First-principles data

Task: estimate the r2SCAN result for an In atom (bonded to 5 O; to 6 O without the defect; 2.54 Å from the defect) at an O vacancy holding one H (charge +1; as H on metal; the missing O was bonded to 2 In, 1 Ga and 1 Zn; nearest metals Ga at 2.0 Å, In at 2.0 Å, In at 2.5 Å, Zn at 2.8 Å and Zn at 3.5 Å) in reduced-density amorphous InGaZnO₄ (ρ = 4.75 g cm⁻³) (remark: not checked against measurements; a learned potential made the glass; without the cell's charged background, about 0.2 eV higher per unit of positive charge; with the core hole its sign may differ).
Answer: In 1s binding energy shift in the initial-state approximation, relative to the In mean in the pristine film 0.35 eV and change in the atom's initial-state In 1s binding energy on introducing the defect 0.58 eV